DFT results

[ωB97M-V//r²SCAN+rVV10] a-SiO2 (4.1 OH/nm²), reaction O-H* + Ru(tmm)(CO)3 → O-Ru(CO)3(tmm·H)* (Ru(tmm)(CO)3 = tricarbonyl(trimethylenemethane)ruthenium) at a full inhibitor layer of trimethoxy(phenyl)silane (bound by SiPh(OMe)3 + H* → SiC8H11O2* + CH4O; 2.1 per nm²), less one molecule per cell,, 1.45 nm² cell (remark: not checked against measurements; from a constrained structure, not a true saddle; one patch of a glass that a learned potential made; the reference layer relaxed to a lower form; the slab has a lower form): ETS − E(separated reactants) = 0.91 eV, activation barrier from the adsorbed state = 1.74 eV, transition-state destabilization by the inhibitor (positive if raised), inhibited minus uninhibited surface at their respective best sites = 0.78 eV
[r²SCAN] rhodium monosilicide (RhSi) (P2_13), unsupported nanowire of diameter 1.04 nm with its axis along [111], made, 54 atoms per repeat, as Rh27Si27 (remark: this method missed its lab check on elements' work functions; partly reconstructed from the ideal cut): work function = 4.79 eV
[RPBE ΔSCF on r²SCAN+rVV10 geometries] clean TiN(100) surface, surface Ti atom (bonded to 5 N, and to Si of the adsorbate; 0.1 Å below the adsorbate-free surface's top heavy atom) beside reacted SiCl4 (split into Cl3Si (on Ti) and Cl (on Ti)), coverage 0.86 per nm² (remark: its lab check passed, but had no case like this; other products may be lower): Ti 2p3/2 core-level shift with respect to the substrate line = 0.00 eV
[optB88-vdW//rev-vdW-DF2] Al(acac)(CH3)2 on the Ru(0001) surface, acac: acetylacetonate (remark: the same calculation in rev-vdW-DF2 missed its lab check on binding energies; a pose with a barely broken bond is lower; some starts fell apart, so it may be short-lived): free energy of adsorption with harmonic vibrational contributions at 200 °C and 10 Pa = -0.58 eV, free energy of adsorption with harmonic vibrational contributions at 300 °C and 10 Pa = -0.23 eV, free energy of adsorption with harmonic vibrational contributions at 400 °C and 10 Pa = 0.11 eV
[HSE06 on r²SCAN geometries] amorphous mixed oxide of indium, gallium and zinc in the atomic proportions 1:1:4, Zn atom (bonded to 3 O and 1 H; to 4 O without the defect; 1.74 Å from the defect) at an O vacancy holding one H (charge +1; as H on metal; the missing O was bonded to 1 Ga and 2 Zn; nearest metals Zn at 1.9 Å, Ga at 1.9 Å, Zn at 2.3 Å, Zn at 3.5 Å and In at 3.6 Å) (remark: such values missed their lab check; a learned potential made the glass): ⁶⁷Zn quadrupolar coupling constant C_Q = 12.9 MHz
[ωB97X-D3(BJ)] gaseous CClBr⁺, doublet, cation of: bromochloromethylene: Hirshfeld atomic charge of C = 0.16 e, Hirshfeld atomic charge of Cl = 0.38 e, Hirshfeld atomic charge of Br = 0.46 e, C Hirshfeld spin population = 0.62, Cl Hirshfeld spin population = 0.19, Br Hirshfeld spin population = 0.19
[PBEsol] GaAs(110) slab with a single H adsorbed on every top-layer As and a single OH on every top-layer Ga, band of the As-H stretch of AsH bonded to three Ga (6 modes per cell), 1.4 nm² cell (remark: not checked against measurements): IR band intensity per simulation cell (electric field along the surface normal) = 15 km/mol
[r²SCAN] amorphous InGaZnO4 quenched at 3 K/ps, O atom (bonded to 1 In and 2 Ga; 2.99 Å from the defect) at an O vacancy (charge 0; the missing O was bonded to 1 In and 2 Ga; nearest metals Ga at 1.7 Å, In at 1.9 Å, Ga at 2.4 Å, In at 3.3 Å and Ga at 3.4 Å) (remark: not checked against measurements; a learned potential made the glass; with the core hole its sign may differ): initial-state contribution to the O 1s binding energy shift from the average over O atoms in the defect-free film = 0.44 eV, initial-state ΔBE(O 1s) vs. the same atom without the defect = 0.42 eV
[LAK on r²SCAN geometries] amorphous Ga-Zn mixed oxide with a molar Ga-to-Zn ratio of 1:5, Zn atom (bonded to 4 O and 1 H; to 4 O without the defect; 2.23 Å from the defect) at interstitial H (charge -1; as H on metal; nearest metals Zn at 1.6 Å, Zn at 1.7 Å, Zn at 2.2 Å, Zn at 2.8 Å and Zn at 3.2 Å) (remark: such values missed their lab check; a learned potential made the glass; usually not the lowest form at this charge; includes a lasting rearrangement of the glass): ⁶⁷Zn quadrupolar coupling constant C_Q = -25.4 MHz
[transition-state theory on ωB97M-V//r²SCAN+rVV10] monoclinic ZrO2(-111), hydroxylated (4.5 bridging OH per nm²), reaction [C2H3O2]* + Zr(NMe2)4 → NMe2* + [C2H3O2]Zr(NMe2)3* (Zr(NMe2)4 = tetrakis(dimethylamido)zirconium) at a full inhibitor layer of acetic acid (bound by AcOH + OH* → C2H3O2* + H2O; 4.5 per nm²), less one molecule per cell,, 1.33 nm² cell, gas at 10 Pa (remark: not checked against measurements; from a constrained structure, not a true saddle; in the adsorbed product the ligand only bridges to the surface; the constraint may raise the top; the product can fall back, so it assumes a further step that takes 1 s; with estimated vibrations): log10 of the site-normalised net rate (s⁻¹) at 150 °C, parallel reactions not considered = -11.1, log10 of the site-normalised net rate (s⁻¹) at 250 °C, parallel reactions not considered = -13.1, log10 of the site-normalised net rate (s⁻¹) at 350 °C, parallel reactions not considered = -14.4
[r²SCAN] amorphous In-Ga oxide (In:Ga = 3:1), O atom (bonded to 2 In and 1 Ga; to 3 In and 1 Ga without the defect; 2.52 Å from the defect) at an O vacancy holding one H (charge -1; as H on metal; the missing O was bonded to 2 In and 1 Ga; nearest metals In at 2.0 Å, In at 2.0 Å, In at 3.4 Å, In at 3.4 Å and In at 3.5 Å) (remark: not checked against measurements; a learned potential made the glass; metals trap two of the electrons, and in HSE06 such forms are almost never as stable as charge +1; without the cell's charged background, about 0.2 eV higher per unit of positive charge; with the core hole its sign may differ): initial-state contribution to the O 1s binding energy shift from the average over O atoms in the defect-free film = -0.24 eV, initial-state ΔBE(O 1s) vs. the same atom without the defect = -0.36 eV
[HSE06-D3(BJ)//r²SCAN+rVV10] clean Si(001)-2×1, with one C atom just under the site, reaction PH3(g) → PH2* + H* (dissociative adsorption) at the two atoms of one dimer (bare Si and bare Si), 2.36 nm² cell (remark: not checked against measurements; the adsorbed state is at another site): energy of adsorption before reaction, with negative values for bound states = -1.37 eV